{"compound": "CoAgCu", "space_group": "C2/m", "system": "(110) surface, 10.1 Å film", "method": "PBEsol", "density of electronic states g(E) within roughly 0.2 eV on either side of the Fermi level [states/eV per atom]": 0.811, "degree of spin polarisation around EF [%]": -60.42, "largest local magnetic moment (spin contribution) [μ_B]": 1.828}
{"compound": "Pt₂Ag", "space_group": "P-3m1", "method": "PBEsol", "density of electronic states g(E) within roughly 0.2 eV on either side of the Fermi level [states/eV per atom]": 1.025, "average band velocity magnitude at EF [10⁵ m/s]": 4.484}